With one-shot HSE06 on r2SCAN+rVV10 orbitals and geometries, we obtain for an isolated slab with 8 metal-atom layers built from bulk ferroelectric Pca21 HfO₂ in the (011) orientation (polar axis [001], HF-covered surfaces (3 HF/37 Å² each)) (remark: not checked against measurements; includes the effect of the field from its faces' net charge) an excess energy per surface area (mean of both faces, relative to the crystal and free HF at 0 K) of -0.689 J/m² and an energy relative to the bulk monoclinic (P21/c) phase and free HF at 0 K of -127.7 meV per cation.
With r2SCAN+rVV10, we obtain for an isolated slab with 8 metal-atom layers built from bulk ferroelectric Pca21 ZrO₂ in the (101) orientation (polar axis along c, each face with 3 extra O in peroxide form per 37 Å² surface cell) (remark: not checked against measurements; includes the effect of the field from its faces' net charge) an excess energy per surface area (mean of both faces, relative to the crystal and free O2 at 0 K) of 2.347 J/m², an energy relative to the bulk monoclinic (P21/c) phase and free O2 at 0 K of 713.8 meV per cation and an energy change from the bare film (per O added as a peroxide, taking up O2, negative if favorable) of 0.158 eV.
With LDA on r2SCAN+rVV10 geometries, we obtain for an isolated slab with 5 metal-atom layers built from bulk ferroelectric Pca21 Hf₀.₅Zr₀.₅O₂ in the (111) orientation (polar c axis, layer-by-layer Hf/Zr ordering, 4 adsorbed HF per face per 45 Å² surface unit cell) (remark: not checked against measurements; includes the effect of the field from its faces' net charge) an excess energy per surface area (mean of both faces, relative to the crystal and free HF at 0 K) of -1.024 J/m², an energy relative to the bulk monoclinic (P21/c) phase and free HF at 0 K of -246.8 meV per cation and an energy change from the bare film (per HF taken up, negative if favorable) of -1.851 eV.